Computed values

Calculations on one N2 molecule on free-standing monolayer h-BN with a four-atom hole (one N and its three neighbours) whose 6 rim atoms each carry one H with transition-state theory on RPBE-D3(0) on r2SCAN+rVV10 geometries (remark: not checked against measurements; rough, by a factor of ten or more; no tunnelling) yield a log10(rate/s⁻¹) for single-pore barrier crossing from the gas (p = 1 bar, T = 25 °C) of -18.3 and a log10(rate/s⁻¹) for single-pore barrier crossing from the gas (p = 1 bar, T = 400 °C) of -5.2.